Computed values

Q: What does r2SCAN meta-GGA give for a dangling bond on an N atom bonded to three Ga, near SiO2/polar-Al0.25Ga0.75N interfaces (1.0 Å into the Al0.25Ga0.75N from interface 2, the N face, (000-1), of Al0.25Ga0.75N against SiO2, total charge 0, reaction: N-H + H′2 → N-H′ + HH′) (remark: one path at one site in one model; only H's modes are counted; not checked against measurements)?
A: The vibrational zero-point term in the forward activation barrier for ¹H is 0.053 eV, the zero-point energy of the transition state minus that of the reactant state, with deuterium is 0.037 eV, the zero-point shift of the backward barrier, protium is 0.053 eV, the zero-point energy correction to the reverse barrier for deuterium is 0.037 eV, the zero-point energy contribution to ΔE of reaction, with hydrogen is 0.000 eV and the ΔZPE of reaction for D is 0.000 eV.

Task: estimate the r2SCAN meta-GGA result for the C_2O≡Si• center near the SiO2/3C-SiC(001) interface (0.8 Å into the 3C-SiC from interface 1, total charge +1, reaction: Si-H + H on an anion → bare Si + H2) (remark: one path at one site in one model; a higher saddle may be missing; only H's modes are counted; the same calculation in HSE06 missed its lab check).
Answer: vibrational zero-point term in the forward activation barrier for ¹H -0.130 eV, zero-point energy of the transition state minus that of the reactant state, with deuterium -0.092 eV, zero-point shift of the backward barrier, protium 0.087 eV, zero-point energy correction to the reverse barrier for deuterium 0.062 eV, zero-point energy contribution to ΔE of reaction, with hydrogen -0.217 eV and ΔZPE of reaction for D -0.154 eV